- Hf8C4N in R-3m: r²SCAN nearest neighbours (Hf–C) 2.26 Å, nearest neighbours (Hf–N) 2.32 Å
- Pt3Si2 in Cmcm: r²SCAN nearest neighbours (Pt–Si) 2.45 Å
- FrBi(CO3)2 in C2/c: r²SCAN nearest neighbours (C–O) 1.24 Å, nearest neighbours (Bi–O) 2.33 Å, nearest neighbours (Fr–O) 3.09 Å
- La5Ir2Ge in I4/mcm: r²SCAN nearest neighbours (La–Ir) 2.95 Å, nearest neighbours (La–Ge) 3.38 Å
- MgNbIrZn in F-43m: r²SCAN nearest neighbours (Mg–Ir) 2.73 Å, nearest neighbours (Mg–Zn) 2.73 Å, nearest neighbours (Nb–Ir) 2.73 Å
- AgSn2 in I4/mmm: r²SCAN nearest neighbours (Ag–Sn) 3.05 Å
- Y2NiIr in Fm-3m: r²SCAN nearest neighbours (Y–Ir) 2.94 Å, nearest neighbours (Y–Ni) 2.94 Å
- K2Hg3F8 in C2/m: r²SCAN nearest neighbours (Hg–F) 2.27 Å, nearest neighbours (K–F) 2.61 Å